DFT results

tantalum disilicide in No. 180, nitrogen trapped by the silicon vacancy, N next to 1 Si and 2 Ta by r2SCAN meta-GGA (remark: not checked against measurements) => binding energy of interstitial N to the vacancy (positive if they attract, without zero-point energy) 1.18 eV, binding energy of interstitial N to the vacancy (positive if they attract, with zero-point energy) 1.20 eV
clean RuAl(110), ordered monolayer of the carboxylic acid C12H24O2 (R-COOH → RCOO* + ½ H2, R = undecyl), 3.99 molecules per nm², 1 per cell by r²SCAN+rVV10 on rev-vdW-DF2 geometries (remark: not checked against measurements; r2SCAN+rVV10's magnetism here may be an artefact) => reaction energy per molecule (from the uncoated surface and the gas, negative if favourable) -2.20 eV, work function of the uncoated surface 4.80 eV
C out-diffusion at the Ni/Si-terminated NiSi(010) surface, axes b < a < c, 1.7 C atoms/nm², from its most stable site up to 2.15 Å deep to that on the surface by RPBE on rescaled rev-vdW-DF2 geometries (remark: not checked against measurements; a host atom moved far off its site; the saddle leads to a state with a displaced host atom) => overall barrier (without zero-point energy) 0.68 eV
ordered Mg₀.₅Zn₀.₅Se in No. 115, bismuth dopant on a zinc site (BiZn), an ordered alloy by r²SCAN+rVV10 (remark: this charge state isn't settled) => Bader charge of the Bi atom (defect charge +2) 1.12 e
aminated monoclinic HfO2(001), with 3.8 bridging NH2 and 3.8 bridging OH per nm², then modified (added HF: 5.7 per nm²), recoil ejection of NH3 from the surface, kick along the outward normal to the group NH3 as a whole, which has no covalent bonds to the surface and whose N lies 0.73 Å below the highest atom, 1.06 nm² cell at 0 K by r²SCAN molecular dynamics (remark: not checked against measurements; the threshold for a recoil of one of its atoms alone could be quite different) => threshold recoil energy 0.593 eV, ratio of the threshold recoil energy to the frozen-atom removal energy 0.85
InGaZnO₄ in a low-density amorphous state at 4.75 g/cm³, O atom (bonded to 2 Ga and 1 Zn; 3.58 Å from the defect) at interstitial H (charge +1; as a hydroxyl; nearest metals Ga at 2.4 Å, Zn at 2.6 Å, In at 2.7 Å, Ga at 3.2 Å and Zn at 3.3 Å) by LAK on r²SCAN geometries (remark: such values missed their lab check; a learned potential made the glass; includes a lasting rearrangement of the glass; the sign means little, as η is near 1) => quadrupole coupling C_Q of ¹⁷O 4.12 MHz
fluorinated α-Al2O3(0001), with 5.1 terminal F and 5.1 bridging F per nm², recoil ejection of O from the surface, kick along the outward normal to the O atom, which has 3 O-Al bonds to the surface and lies 2.37 Å below the highest atom, 1.37 nm² cell at 0 K by r²SCAN molecular dynamics (remark: not checked against measurements; it probably has to squeeze past another atom; from the kinematics of one elastic head-on hit from behind, so not a sputtering threshold) => minimum He ion energy to give the threshold recoil 21.0 eV, minimum Ne ion energy to give the threshold recoil 13.6 eV, minimum Ar ion energy to give the threshold recoil 16.5 eV, minimum Kr ion energy to give the threshold recoil 25.0 eV, minimum Xe ion energy to give the threshold recoil 34.8 eV, minimum electron energy to give the threshold recoil 90.2 keV
dititanium nitride in No. 136, anti-rutile-type structure, in tension along [001], other stresses relaxed by r2SCAN meta-GGA => distance between the Ti-N neighbours that the load stretches most (at 12.5% tensile strain) 2.204 Å, distance between the Ti-N neighbours that the load stretches most (at 15% tensile strain) 2.231 Å, distance between the Ti-N neighbours that the load stretches most (at 17.5% tensile strain) 2.260 Å, distance between the Ti-N neighbours that the load stretches most (at 20% tensile strain) 2.288 Å, distance between the Ti-N neighbours that the load stretches most (at 22.5% tensile strain) 2.316 Å, distance between the Ti-N neighbours that the load stretches most (at 25% tensile strain) 2.343 Å
bare Ge(001)-2×1 surface, reaction Al(CH3)3(g) → Al(CH3)2* + CH3* (dissociative adsorption; the two halves go to the two atoms of one dimer) at whichever two nearby dimer atoms give the lowest path (bare Ge and bare Ge), 2.56 nm² cell by r²SCAN+rVV10 (remark: not checked against measurements) => reaction energy (from the separated reactants to the product) -1.94 eV
wurtzite ZnO containing 25 at.% cadmium relative to total cations, (0001) film at 0% biaxial strain, one quasi-random Zn36Cd12O48 cell by DFT-LDA (remark: not checked against measurements) => lattice constant a 3.278 Å, lattice constant c 5.261 Å
Si vacancy with added 3 H near the interface of nitrided SiO2 on 4H-SiC(11-20), 2.2 Å into the 4H-SiC from interface 1 by TASK (remark: one site in one model; one charge is only metastable; the same calculation in HSE06 missed its lab check) => transition level above valence band of 4H-SiC (+1/0) -0.11 eV
OCCHCO adsorbed on Rh(100) by optB88-vdW//rev-vdW-DF2 (remark: the same calculation in rev-vdW-DF2 missed its lab check) => formation energy (against H2O(g), CH4(g) and H2(g)) 3.68 eV
non-crystalline In–Ga–Zn oxide with [In]:[Ga]:[Zn] = 1:4:1, Ga atom (bonded to 5 O at 1.88 to 2.08 Å), defect-free, quenched sample 3 by HSE06 on r²SCAN geometries (remark: such values missed their lab check; a learned potential made the glass) => quadrupole coupling C_Q of ⁷¹Ga 13.5 MHz
monoclinic zirconia, tantalum-magnesium pair (TaZr–MgZr), charge -2, spin 1/2, about C1 symmetry, nucleus: Ta with 7 O at 2.00 to 2.25 Å, part of the defect and with the most spin by DD-PBE0 on HSE06 geometries => net spin on the atom (in its Voronoi cell) 0.622 electrons
4H-silicon carbide, hydrogen-vacancy pair (Hᵢ–Vac_Si), in its lowest form at each charge by HSE06 hybrid DFT (remark: not checked against measurements) => relaxation volume (charge 0) 4.0 Å³, slope of the formation energy with tensile biaxial strain in the (001) plane (charge 0) -87 meV/%, slope of the formation energy with tensile strain under uniaxial stress along [100] (charge 0, minimum over orientations) -50 meV/%, slope of the formation energy with tensile strain under uniaxial stress along [100] (charge 0, maximum over orientations) -27 meV/%
zinc-blende InP in F-43m, N on P's site next to a vacancy of P, in its lowest form at each charge by r2SCAN meta-GGA => relaxation volume (charge -1, Fermi level at the valence band top) -48.2 Å³, relaxation volume (charge -1, Fermi level at the conduction band bottom) -61.9 Å³, slope of the formation energy with tensile biaxial strain in the (001) plane (charge -1, Fermi level at the valence band top, minimum over orientations) 102 meV/%, slope of the formation energy with tensile biaxial strain in the (001) plane (charge -1, Fermi level at the valence band top, maximum over orientations) 337 meV/%, slope of the formation energy with tensile strain under uniaxial stress along [110] (charge -1, Fermi level at the valence band top, minimum over orientations) 42 meV/%, slope of the formation energy with tensile strain under uniaxial stress along [110] (charge -1, Fermi level at the valence band top, maximum over orientations) 169 meV/%